According to PBEsol, BiNa₃O₄ (Cmmm, orthorhombic) ((001) plane strained biaxially by -1.6%) has a longest distance from Na to its first shell of neighbours of 2.598 Å and a strain normal to the (001) plane of 0.631 %.
At the PBEsol level, CrNaO₂ (C2/m, monoclinic) ((001) plane strained biaxially by -1.5%) shows a longest distance from Na to its first shell of neighbours of 2.326 Å and a strain normal to the (001) plane of 0.937 %.